We ran DFT-r2SCAN on La6Si2Bi (Immm) and found that its DOS at the Fermi level (SOC included) is 0.70 per eV per atom.
When PdAg9Au2 (P4/mmm) is calculated with DFT-r2SCAN, the DOS at the Fermi level (SOC included) is 0.22 per eV per atom.
We ran DFT-r2SCAN on La6IrPd3 (P21/c) and found that its DOS at the Fermi level (SOC included) is 0.84 per eV per atom.
We ran r2SCAN+rVV10 on YSnTe3 (C2/m) and found that its DOS at the Fermi level (SOC included) is 0.07 per eV per atom.
When Y6Sn2ON (Fm-3m) is calculated with DFT-r2SCAN, the DOS at the Fermi level (SOC included) is 0.65 per eV per atom.
When Sc4Ru2PdSn (R-3m) is calculated with DFT-r2SCAN, the DOS at the Fermi level (SOC included) is 0.51 per eV per atom.
We ran DFT-r2SCAN on Ce3Os (Pnma) and found that its DOS at the Fermi level (SOC included) is 1.87 per eV per atom.
We ran DFT-r2SCAN on Ca5Au2In (I4/mcm) and found that its DOS at the Fermi level (SOC included) is 0.54 per eV per atom.
We ran DFT-r2SCAN on Pd2Pt2Au3 (C2/m) and found that its DOS at the Fermi level (SOC included) is 0.88 per eV per atom.
When Ba2Pd4In3Bi (P-4m2) is calculated with DFT-r2SCAN, the DOS at the Fermi level (SOC included) is 0.44 per eV per atom.
We ran DFT-r2SCAN on La6Mg2CoIr (I4/m) and found that its DOS at the Fermi level (SOC included) is 1.04 per eV per atom and its SOC-corrected cohesive energy is 3.95 eV/atom.
We ran DFT-r2SCAN on Hf10VSb5 (I422) and found that its DOS at the Fermi level (SOC included) is 0.67 per eV per atom.
When MgZrAu4 (C2/m) is calculated with DFT-r2SCAN, the DOS at the Fermi level (SOC included) is 0.34 per eV per atom.
When TiTaMo (Cm) is calculated with DFT-r2SCAN, the DOS at the Fermi level (SOC included) is 1.13 per eV per atom.
When La2Cu4Ga3Sn (P-4m2) is calculated with DFT-r2SCAN, the DOS at the Fermi level (SOC included) is 0.49 per eV per atom.
When YMg2ZrAu4 (P4/mmm) is calculated with DFT-r2SCAN, the DOS at the Fermi level (SOC included) is 0.52 per eV per atom.
When Rh3IrZn (C2/m) is calculated with DFT-r2SCAN, the DOS at the Fermi level (SOC included) is 1.00 per eV per atom and the SOC-corrected cohesive energy is 4.84 eV/atom.
We ran DFT-r2SCAN on Cu2Au12Zn5 (C2/m) and found that its DOS at the Fermi level (SOC included) is 0.30 per eV per atom.
When BaPd3Pt2 (P6/mmm) is calculated with DFT-r2SCAN, the DOS at the Fermi level (SOC included) is 0.83 per eV per atom.
When Chevrel-phase PuMo6Se8 (R-3) is calculated with DFT-r2SCAN, the DOS at the Fermi level (SOC included) is 0.53 per eV per atom.
When Ni10SnP3 (P-3m1) is calculated with DFT-r2SCAN, the DOS at the Fermi level (SOC included) is 0.32 per eV per atom.
When ordered Hf0.5Ti0.5Pd3 (P4/mmm) is calculated with DFT-r2SCAN, the DOS at the Fermi level (SOC included) is 0.19 per eV per atom.
When WPd6Au (P4/mmm) is calculated with DFT-r2SCAN, the DOS at the Fermi level (SOC included) is 0.35 per eV per atom.
We ran DFT-r2SCAN on Mg2AlSn (I4/mmm) and found that its DOS at the Fermi level (SOC included) is 0.36 per eV per atom.
When AgAuTe2 (C2/m) is calculated with r2SCAN+rVV10, the DOS at the Fermi level (SOC included) is 0.37 per eV per atom.
When La4Cu3Sb8 (P-4m2) is calculated with r2SCAN+rVV10, the DOS at the Fermi level (SOC included) is 0.32 per eV per atom.
We ran DFT-r2SCAN on Ti4CrIr3 (P4/mmm) and found that its DOS at the Fermi level (SOC included) is 0.78 per eV per atom and its SOC-corrected cohesive energy is 5.86 eV/atom.
We ran r2SCAN+rVV10 on ordered HgTe0.5S0.5 (I-42d) and found that its DOS at the Fermi level (SOC included) is 0.001 per eV per atom.
When La5SiBi2 (Pnma) is calculated with r2SCAN+rVV10, the DOS at the Fermi level (SOC included) is 0.64 per eV per atom.
We ran r2SCAN+rVV10 on Ba4In5Bi6 (Cmc21) and found that its DOS at the Fermi level (SOC included) is 0.33 per eV per atom.
We ran r2SCAN+rVV10 on Sr2CoIr (R3m) and found that its DOS at the Fermi level (SOC included) is 0.63 per eV per atom.
When LaMg6Sn2 (P4/mmm) is calculated with DFT-r2SCAN, the DOS at the Fermi level (SOC included) is 0.35 per eV per atom.